According to r2SCAN, NaAgFe2S4 [Pc] has a volume of 23 Å³ per atom.
At the r2SCAN level, CaZnMnN2 [P3m1] shows a shear modulus of 75 GPa and a Young's modulus of 188 GPa.
At the r2SCAN+U level, Cr2O6V [P4_2/mnm, tetragonal] shows a calculated band gap of 0.0 eV.
According to r2SCAN, Cr3Li2Si3 [P6_3/mcm, hexagonal] has a net moment of 0.0 μB per atom.
According to r2SCAN, La3RuPb [Pnma] has a volume of 31 Å³ per atom.
At the r2SCAN+rVV10 level, Mn2S3V [Pbcm, orthorhombic] shows a volume of 16 Å³ per atom.
At the r2SCAN+rVV10 level, AuGaTiS4 [P21/c] shows a density of 4.82 g/cm³, an energy above competing phases of 23 meV/atom, a cohesive energy of 4.37 eV/atom and a states at Fermi level of 0.10 per eV per atom.
According to r2SCAN, Cu2PtTi [Cm, monoclinic] has a volume of 14 Å³ per atom.
At the r2SCAN level, K4O4Pb [P-1, triclinic] shows an electronic permittivity by r2SCAN of 2.91.
According to r2SCAN+rVV10, BiPd2S6Zr [P-1, triclinic] has a calculated band gap of 0.3 eV.
At the PBEsol+DMFT at 600 K with a fixed double counting level, Tc3MnRu3B3 [P63mc] (double counting: fixed, kelvin: 600) shows a magnetic ions' share of the states at the poorer edge of the gap by DMFT, taken as 0 if there is no gap or a wide band sets it of 0.00 %.
At the r2SCAN level, Ba3Bi4Zn3 [Pnna, orthorhombic] shows a density of 6.95 g/cm³, an energy above competing phases of 72 meV/atom, a cohesive energy of 2.62 eV/atom and a states at Fermi level of 0.01 per eV per atom.
According to r2SCAN, Mo3N6Ni2 [P6_3/mcm, hexagonal] has a largest atomic moment of 1.25 μB, a magnetisation of 0.00 T, a size of the spin polarisation at Fermi level of 0.00 % and a lead of parallel spins over the best other order of -105 meV per magnetic atom.
At the r2SCAN+rVV10 level, CuIn2GeO6 [C2/c] shows a largest atomic moment of 0.68 μB, a magnetisation of 0.00 T and a lead of parallel spins over the best other order of -1 meV per magnetic atom.
According to r2SCAN, CaCu4O3 [Pmma, orthorhombic] has a density of 6.04 g/cm³.
According to r2SCAN, Ba6F24HIn4NO [P1, triclinic] has a bulk modulus of 61 GPa.
According to HSE06, Li13Mn4(PO4)3P4 [I-42m] has an energy of formation of -1.9 eV per atom.
According to r2SCAN+U+rVV10, Cu3F2O2 [P2_1/c, monoclinic] has a calculated least direct gap of 1.92 eV.
At the r2SCAN+rVV10 level, BaO12Sc2Se4 [P-1, triclinic] shows a net moment of 0.0 μB per atom.
According to r2SCAN+DMFT at 600 K with a fixed double counting, Hf2MoC3 [P-3m1] has a magnetic ions' share of the states at the poorer edge of the gap by DMFT, taken as 0 if there is no gap or a wide band sets it of 0.00 %.
According to r2SCAN+U, KMo2O15P3RhTl [P2_1/m, monoclinic] has a net moment of 0.0 μB per atom.
At the r2SCAN level, BGa [C2/m, monoclinic] shows a net moment of 0.0 μB per atom.
At the r2SCAN level, a (11-1) slab of Cr5S8 [C2/m, monoclinic] shows a surface energy of 0.5 J/m².
At the r2SCAN+U level, Fe3TiO6 [Cm] shows a magnetisation with spins free to turn of 0.05 T and a net moment per magnetic atom with spins free to turn of 0.16 μB.